Calculated properties

LuNbO4(001) (space group P2/c), slab thickness = 7.8 Å / HSE06@PBE / ionization energy 8.5 eV
ScHO2 (space group Cmc2_1), freestanding sheet, 2 monolayers / vdW-DF-cx / ionization energy 5.7 eV
ordered Si0.5Ge0.5(100) (space group Iba2), d_slab = 10.2 Å, hydrogen termination / r²SCAN / ionization energy 4.3 eV
ZrI2 (space group Pmn2_1), freestanding sheet, 1 monolayer / LDA / ionization energy 4.1 eV
Cs2NiF6(110) (space group Fm-3m), slab thickness = 6.2 Å / PBE / ionization energy 7.1 eV
SnPtS4 (space group P2/m), freestanding sheet, 1 monolayer / optB86b-vdW / ionization energy 6.2 eV
Mg3H2Cl4, (100) surface slab, approximately 7 Å thick, indexed in the ordered unit cell, with I on the outermost Cl sites / PBE / ionization energy 5.6 eV
ordered ThSe0.5S2.5 (space group Pm), freestanding sheet, 2 monolayers / HSEsol (remark: doubtful) / ionization energy 6.8 eV
Pb3CdTe4(11-20) (space group R-3m), slab thickness = 11.2 Å / PBEsol / ionization energy 4.7 eV
GaAl2Sb2As(100) (space group Imm2), slab thickness = 4.3 Å / PBE / ionization energy 5.2 eV
InBP2(11-20) (space group R3m), slab thickness = 3.7 Å / PBE / ionization energy 5.4 eV
Zn2PI(11-20) (space group R3m), slab thickness = 4.0 Å / revPBE / ionization energy 5.7 eV
ordered Mg0.6Cd0.4O(010) (space group Immm), slab thickness = 4.4 Å / PBE / ionization energy 5.1 eV
In3GaTe2Se2 (space group Cm), freestanding sheet, 1 monolayer / PBE+D3(BJ) (remark: doubtful) / ionization energy 5.6 eV
Si2N2O (space group Cmc21), (010) surface, 5.5 Å film / PBEsol / ionization energy 6.4 eV
rock-salt KF(110), slab thickness = 20.6 Å / LDA / ionization energy 5.9 eV; vs experimental value: KF (Fm-3m): ionisation energy = 10.44 eV (photoelectric threshold)